compound, space group, system, theory, remark, result
potassium hexafluorophosphate, R-3, mobile holes (h⁺), HSE06+SOC, "The holes are so heavy that they may hop rather than move in bands, which the calculation assumes", Seebeck coefficient at 300 K (doping 1e+18 per cm³) 747 μV/K; Seebeck coefficient at 300 K (doping 1e+19 per cm³) 548 μV/K; Seebeck coefficient at 300 K (doping 1e+20 per cm³) 352 μV/K; Seebeck coefficient at 300 K (doping 1e+21 per cm³) 166 μV/K
ordered Mg0.5Hg0.5SiAs2, I-4, -, DFT (r2SCAN), -, isochoric specific heat at 298 K 0.309 J/(g K)